When Fe2Rh6Al3Ga (I4mm) is calculated with r2SCAN, the formation energy is -0.79 eV/atom.